At the ωB97X-D3(BJ) level, the reactant complex (RC) for the ligand-exchange reaction Sc(C₂H₅)Cl₂ + Zn(C₂H₅)₂ → Sc(C₂H₅)₂Cl + Zn(C₂H₅)Cl in the gas phase (singlet state) shows a Sc-H Mayer bond order (additional bond between the two reactants) of 0.12, a C-Zn distance (additional bond between the two reactants) of 2.21 Å, a C-Zn Mayer bond order (additional bond between the two reactants) of 0.46 and a total Hirshfeld charge on the first reactant's atoms of -0.15 e.